Calculated properties

1. In7P4As3 (space group Cm), (001) plane strained biaxially by +1.2%: GFN1-xTB (tight binding) volume 27.5 Å³/atom
2. barium lanthanum niobium oxide Ba2LaNbO6 (space group C2/m), (001) plane strained biaxially by -1%: PET-OMAD-S+D3(BJ) (machine-learned potential) energy relative to the unstrained cell 1.191 meV/atom, mean in-plane stress, positive in tension -1.268 GPa
3. MgB2Br8 (space group P-3m1): PBE+D3(BJ) volume 30.2 Å³/atom
4. WC-type tungsten mononitride, (0001)-plane biaxial strain: -2.25%, cell clamped out of plane: DFT (LDA) (remark: without LO-TO splitting) top optical phonon 563 cm-1